Compound & Space group & Case & Method & Work function Φ [eV] \\
\hline
CoPtGeSi & Pmn2$_{1}$, No. 31 & (100) facet, film thickness 5.2 Å & PW91 & 4.63 \\
D019 NbCo$_{3}$ & - & (0001) facet, film thickness 4.1 Å & PBE & 4.64 \\